Q: What does HSE06 on r2SCAN geometries give for an O atom (bonded to 3 In; 2.70 Å from the defect) at an O vacancy (charge 0; the missing O was bonded to 3 In and 1 Ga; nearest metals In at 1.5 Å, Ga at 1.8 Å, In at 2.6 Å, In at 2.7 Å and Ga at 3.2 Å) in low-density amorphous structure of InGaZnO4 at 5.53 grams per cubic centimetre (remark: such values missed their lab check; a learned potential made the glass; includes a lasting rearrangement of the glass)?
A: The ¹⁷O C_Q is 3.05 MHz.